Computed values

Formula & Symmetry & System & Functional & D(E) averaged from about 0.2 eV below to about 0.2 eV above E_F [states/eV per atom] \\
\hline
Y4Ru2Ag & R-3m & (0001) surface, 7.7 Å film & r²SCAN & 0.546 \\